DFT results

Formula; Symmetry; Case; Theory; Remark; Result
monoclinic HfO2; -; hafnium-site strontium adjacent to hafnium-site yttrium; DFT-r2SCAN; -; pairing energy (Sr_Hf′′ + Y_Hf′ -> (Sr_Hf–Y_Hf)′′′, > 0 is attractive) -0.34 eV
rutile GeO2; -; germanium-site arsenic adjacent to oxygen-site nitrogen; DFT-HSE06; -; "metastable trap level E_t − E_v (2+/3+) 0.41 eV; metastable trap depth E_c − E_t (2+/3+) 3.33 eV"
Yb-123 (Ba2YbCu3O7); -; (011) facet, a half-occupied layer of O termination above O and Cu; DFT-r2SCAN; -; work function Φ 4.3 eV
Fe2Mn0.25V0.75Al; Fm-3m; random substitutional alloy; DFT-r2SCAN; HSE06's gap comes out narrower than the semilocal one, so one of them is wrong; "alloy mixing energy E_mix 27.4 meV per atom; enthalpic interaction parameter 0.586 eV per shared site; density 7.02 g/cm^3; excess volume relative to Vegard's law -4.2 %"
rhombohedral PdZrF6; R-3; (01-12) facet, F termination above 2 F, from the bulk band edges; DFT-r2SCAN; -; conduction band minimum below the vacuum level 5.8 eV
orthorhombic Cu2SiS3; Cmc2_1; silicon on the sulfur site, on the 4a site, fractional coordinates 0, 0.34, 0.84; DFT-HSE06; further charges may be stable; "zero-phonon line (ZPL) for electron capture at q = 0 1.64 eV; reorganization energy for electron capture by the q = 0 defect 0.16 eV; average phonon energy ⟨ħω⟩ for electron trapping at a defect of charge 0 46 meV; lower-bound estimate of the Huang–Rhys parameter S for electron trapping in charge state 0 3.6; classical ΔE_b for nonradiative electron capture at charge 0 3.31 eV; peak photon energy emitted if electron capture by the 0 charge state is radiative 1.48 eV"
CaSnO3; R-3; interstitial O; r2SCAN with HSE06 band edges; further charges may be stable; "number of unpaired electrons per defect of charge +3 1; number of unpaired electrons per defect of charge +1 1; number of unpaired electrons per defect of charge 0 0.00; number of unpaired electrons per defect of charge -1 1; number of unpaired electrons per defect of charge -2 0.00"
tetragonal Sr2MgWO6; I4/m; magnesium-site vacancy; r2SCAN with HSE06 band edges; further charges may be stable; "zero-phonon line (ZPL) for electron capture at q = +2 3.15 eV; reorganization energy for electron capture by the q = +2 defect 3.22 eV"